## MnRuO3(SO4) (space group P-1)
r2SCAN+U+rVV10 results
density: 4.32 g/cm³
energy above competing phases: 62 meV/atom
states at Fermi level: 0.10 per eV per atom

## Fe3N3H2 (space group P1)
r²SCAN results
density: 4.33 g/cm³
cohesive energy: 4.19 eV/atom